crystal; symmetry; system; functional; remark; result
non-crystalline In–Ga–Zn oxide with [In]:[Ga]:[Zn] = 1:2:1; -; O atom (bonded to 1 In and 3 Zn at 1.96 to 2.08 Å), quenched, defect-free, sample ID 5; r2SCAN with semicore states; "such values missed their lab check; a learned potential made the glass"; ¹⁷O quadrupolar coupling constant C_Q -2.41 MHz
rock-salt TaC; Fm-3m; Nb on Ta's site next to a vacancy of Ta, in the lowest form on its migration path; r2SCAN meta-GGA; "a rival form or path lies close; not checked against measurements"; relaxation volume ΔV_rel -2.0 Å^3
monoclinic HfO2; -; C replacing O next to S replacing O, charge -1, spin 1/2, on the O site with 4 Hf at a mean 2.20 Å and the O site with 3 Hf at a mean 2.08 Å, about C1 symmetry, nucleus: Hf with 5 O at 2.04 to 2.35 Å, 1 C at 2.17 Å and 1 S at 2.54 Å, 2.17 Å from the atom with the most spin; r2SCAN on HSE06 geometries; "this charge is never the stable one; the isotropic part lacks core polarization"; "¹⁷⁷Hf isotropic hyperfine parameter a_iso -16.0 MHz; dipolar ¹⁷⁷Hf hyperfine coupling constant T (A∥ = a_iso + 2T) 1.43 MHz"
GaInO4Zn; R3m, No. 160; Gd replacing Ga, ordered structure, neutral charge state; HSE06 (partly with r2SCAN force constants) + T-matrix; "not checked against measurements; the real, disordered material conducts heat much less well"; lowest-lying phonon scattering resonance frequency, phase-shift derived, sharp or broad 2.4 THz
bare Rh(111); -; "surface Rh atom (bonded to 9 Rh, and to Pt of the adsorbate; level with the adsorbate-free surface's top heavy atom; one of 2 alike) beside intact adsorbed Pt(MeCp)Me3, coverage 1.01 per nm²"; r2SCAN+rVV10; partly dissociated, with a bond stretched by over 18%; "smallest bond length d(Rh–Rh) 2.65 Å; maximum bond distance r_max(Rh–Rh) 2.72 Å; Rh–Pt(ads) bond length 2.86 Å"
ligand redistribution MoCl4(g) + Al(C2H5)3(g) → Mo(C2H5)Cl3(g) + Al(C2H5)2Cl(g); -; -; transition-state theory with Eckart tunneling on ωB97M-V//ωB97X-D3(BJ) (ωB97X-V for some structures); "not checked against measurements; in ωB97M-V at 300 °C it's limited by collisions, so only an upper bound; a far lower saddle may exist; overstated, as the saddle lies below the reactants"; "log10 of the bimolecular rate constant in cm³/(molecule·s) at 100 °C (high-pressure limit) -9.6; log10 of the bimolecular rate constant in cm³/(molecule·s) at 200 °C (high-pressure limit) -9.5; log10 of the bimolecular rate constant in cm³/(molecule·s) at 300 °C (high-pressure limit) -9.5; log10 of the bimolecular rate constant in cm³/(molecule·s) at 400 °C (high-pressure limit) -9.5"
cubic AlAs; -; Cu replacing Al, net charge -2 e; r2SCAN meta-GGA; "such values missed their lab check; one k-point can split like atoms by about 0.3 eV"; initial-state chemical shift of the As 3d binding energy with respect to the defect-free host, averaged over 4 atoms located 2.4 Å from the center of the defect -1.15 eV
Y diffusion in bulk hcp Ru; -; -; r2SCAN meta-GGA; this method missed its lab check; "relative stability of substitutional Y (energy above the lowest-energy Y state there) 0.00 eV; energy difference between the substitutional Y–vacancy pair on Ru sites and the most stable state of Y there 1.98 eV"
stibnite S3Sb2; Pnma, No. 62; Ta replacing Sb, 4c Wyckoff site, 5 S neighbors at an average of 2.70 Å, chemical potentials referenced to the elemental phases (Δμi = 0); rev-vdW-DF2 with HSE06 band edges; "a lower state may be missing; not checked against measurements"; "defect formation energy at mid-gap -1.34 eV; energetically most favorable charge state, Fermi level halfway between VBM and CBM 2 e"
Si dangling bond back-bonded to two C and one O near the SiO2/3C-SiC(001) interface; -; 0.8 Å into the 3C-SiC from interface 1, total charge 0, reaction: Si• + H2 → Si-H + H; RPBE; "one path at one site in one model; the reactants have a lower arrangement; no saddle lies above both ends; the same calculation in HSE06 missed its lab check"; activation energy of the forward reaction 0.87 eV
HBr adsorbed on bare rutile GeO2(110); -; coverage 0.93 per nm², reacted: split into Br (on Ge) and H (on O), 1 Br-H bond opened; ωB97M-V//r2SCAN+rVV10; "not checked against measurements; depends on the slab's thickness"; ΔE_ads, reactive, from the gas phase (exothermic < 0) -1.92 eV
isolated Zr atom on substrate-free 1T-PtSe2 single layer with a cross-layer Se vacancy pair on nearest-neighbour top and bottom sites; -; -; HSE06+rVV10 on r2SCAN+rVV10 geometries; "the same calculation in r2SCAN+rVV10 missed its lab check; at its deepest site the atom has taken the place of one Pt, which it pushed off; a lower state that displaces an atom of the sheet isn't counted"; "binding strength at the deepest site, measured from the isolated atom (positive if bound) 8.24 eV; relative energy of the deepest site (zero: adatom on pristine sheet) -4.65 eV"